We ran PBEsol on rock salt mercury telluride (Fm-3m) (pressure: 2 GPa) and found that its DOS near E_F (about ±0.2 eV) is 0.536 states/eV per atom and its mean magnitude of the group velocity on the Fermi surface is 9.232 10⁵ m/s. We ran HSE06 on Fe2S3 (P-31c) and found that its enthalpy of formation is -0.30 eV atom⁻¹. We ran HSE06 on Ag2F3 (R-3c) (initialized in the R-3c phase) (remark: doubtful: the run may have ended in a false, metastable or unconverged electronic or spin state) and found that its DOS near E_F (about ±0.2 eV) is 0.296 states/eV per atom. When Ag3Pd3InSb (Imm2) (under biaxial strain of +1.2% in the (010) plane) is calculated with r²SCAN, the largest Pd–ligand distance in the first coordination shell is 3.397 angstrom and the perpendicular strain ε_⊥ along the (010) normal is -1.114 %. When As2TeSeBr2 (Pm) (Pm site ordering, fraction of unlike pairs = 62%) is calculated with rVV10, the relative energy taking the Pm atomic ordering with 46% unlike-species pairs as zero is 118.1 meV/atom. When Co5Ti6 (Immm) is calculated with PBEsol, the volume is 13.3 Å3/atom. We ran PBEsol on ordered In0.6Ga0.4P (C2) and found that its directional harmonic mean hole mass ⟨1/m_h*⟩⁻¹ is 0.159 m_e. When AlSH (P1) is calculated with evGW@r2SCAN, the theoretical lowest direct bandgap is 4.834 eV. We ran vdW-DF-cx on post-perovskite CaRhO3 and found that its DOS near E_F (about ±0.2 eV) is 0.527 states/eV per atom, its spin polarization P close to the Fermi level is -26.52 % and its maximum spin magnetic moment on a single atom is 0.498 Bohr magnetons. We ran PBEsol on fluorite americium dioxide and found that its net magnetization is 1.67 Bohr magnetons per atom. We ran r²SCAN on Co4Pd5 (I4/mmm) and found that its net magnetization is 1.04 Bohr magnetons per atom. When ZnMoN2 (P3m1) is calculated with LDA (remark: doubtful: it includes the strain energy of another functional's geometry), the energy relative to the P63/mmc ordering is 438.6 meV/atom. When LiBi4Nb3O14 (C2/c) is calculated with r2SCAN+D3(BJ) (remark: without LO-TO splitting), the top zone-centre optical mode is 855 1/cm. We ran r²SCAN on Rh5RuAl6 (Cmmm) and found that its Debye temperature (elastic) is 555.5 K. We ran HSE06 on V2PdCu (P4/mmm) (+1.5% shear strain between [001] and [110]) and found that its theoretical bandgap is 0.00 eV. When YZrNO2 (I2_12_12_1) (pressure: 12 GPa) is calculated with HSE06, the theoretical lowest direct bandgap is 4.103 eV and the directional harmonic mean hole mass ⟨1/m_h*⟩⁻¹ is 1.019 m_e. When YbBiO2 (R-3m) is calculated with HSE06 (remark: 4f levels left out), the theoretical bandgap is 0.00 eV. When 1T-vanadium diselenide is calculated with r2SCAN+D3(BJ), the net magnetization is 0.36 Bohr magnetons per atom. When Ti2CoAl3 (R-3m) is calculated with r²SCAN, the ρ is 4.472 g/cm³, the average nearest-neighbor distance ⟨d_NN⟩ is 2.582 angstrom, the lattice parameter a is 5.066 angstrom, the lattice parameter c is 11.81 angstrom and the average distance from the Ti site to its 16 nearest neighbors is 2.955 angstrom. We ran r²SCAN on LiAu2F6 (P321) and found that its DOS near E_F (about ±0.2 eV) is 0.362 states/eV per atom. When C18H10Se4 (P-1) is calculated with HISS, the theoretical lowest direct bandgap is 1.420 eV and the directional harmonic mean hole mass ⟨1/m_h*⟩⁻¹ is 0.668 m_e. When BiS (bismuth monosulfide) (P-3m1) (strained +1.2% in shear between [1-100] and [0001]) is calculated with rev-vdW-DF2, the theoretical bandgap is 0.00 eV. We ran r2SCAN+SOC on Ca2IrNi3P4 (P-4m2) (pressure: 16 GPa) and found that its theoretical bandgap is 0.00 eV. We ran HSE06 on Sr2Pt3LiBi4 (P-4m2) and found that its theoretical bandgap is 0.00 eV. When C15 uranium dialuminide is calculated with BEEF-vdW (remark: doubtful), the lowest zone-centre optic mode frequency (negative when imaginary) is 52.19 1/cm. We ran HSE06 on Hf2RhCu3Al2 (P3m1) and found that its theoretical bandgap is 0.00 eV. We ran r²SCAN on RhPd7 (Fm-3m) and found that its ν_H is 0.373, its polycrystalline longitudinal sound velocity is 4.790 km/s, its transverse acoustic velocity v_T in polycrystalline form is 2.156 km/s and its Debye temperature (elastic) is 294.3 K. When KAgC2N2 (R-3m) is calculated with PBEsol, the effective mass of electrons is 0.82 m_e. When WGa2OF5 (I4mm) is calculated with PET-OMat-S (machine-learned potential), the volume is 19.4 Å3/atom. We ran HSE12s on Nb2Rh2GaBi (I-42d) (remark: without LO-TO splitting) and found that its top zone-centre optical mode is 246 1/cm. When InPtAu6 (I4/mmm) is calculated with r²SCAN, the enthalpy of formation is -0.12 eV atom⁻¹. When Fe4PtNi3 (C2/m) is calculated with PBEsol, the enthalpy of formation is -0.09 eV atom⁻¹.